DFT results

Li4RhH5 (space group I4/mmm, no. 139) was studied in DFT-HSE06, where its theoretical band gap equals 0.00 eV.
Within DFT-HSE06, NaBrO2·3H2O (space group P-1) is found to have a theoretical band gap of 3.86 eV.
Within DFT-HSE06, Cu2Ga2Te3S (space group C2) is found to have a theoretical band gap of 1.48 eV.
Within DFT-HSE06, KBa2Ga2F11 (space group I4/mmm, no. 139) is found to have a theoretical band gap of 8.71 eV.
Within DFT-r2SCAN, Li2PaF6 (space group P-31m) is found to have a theoretical band gap of 1.76 eV.
SmYS2I2 (space group Pmm2) was studied in DFT-HSE06 (remark: 4f levels left out), where its theoretical band gap equals 3.49 eV.
BaMg2Zn3 (space group Cmcm, no. 63) was studied in DFT-r2SCAN, where its theoretical band gap equals 0.00 eV.
BaAuP (space group P2_13, no. 198) was studied in DFT-HSE06, where its theoretical band gap equals 1.08 eV.
Ca2Ag3Cl8 (space group C2/m, no. 12) was studied in r2SCAN+rVV10, where its theoretical band gap equals 0.19 eV.
CeGa6 (space group P4/nbm) was studied in DFT-r2SCAN, where its theoretical band gap equals 0.00 eV.
Within DFT-HSE06, Ca3Tm2UN6 (space group C2/m) (remark: 4f levels left out) is found to have a theoretical band gap of 2.80 eV.
C14H16F2N2O3 (space group P-1, no. 2) was studied in r2SCAN+rVV10, where its theoretical band gap equals 3.60 eV.